Simulation summary

With DFT (PBE), we obtain for TaVO5 (space group No. 6) (remark: doubtful: it includes the strain energy of another functional's geometry) a formation enthalpy of -2.41 eV atom⁻¹. With revPBE, we obtain for SrCaTi2O6 (space group I-42m) a computed band gap Eg of 2.32 eV. Calculations on rutile (TiO2) (+2% uniaxial strain along [001]) with DFT (PBEsol) yield a lattice parameter a of 4.563 Å, a lattice parameter c of 3.001 Å, a density of 4.244 g/cm3, a ⟨dNN⟩ of 1.960 Å, a shortest Ti–neighbor distance in the first coordination shell of 1.960 Å and a maximum distance from Ti to its first-shell neighbors of 1.966 Å. Experimentally, unstrained TiO2 (rutile, P42/mnm) has a = 4.593, c = 2.961 Å and a density of 4.17 g/cm³. Calculations on Li4NbO4 (space group No. 87) (at 8 GPa) with r²SCAN+rVV10 yield a N(E) within ~0.2 eV of EF of 0.027 states/eV per atom.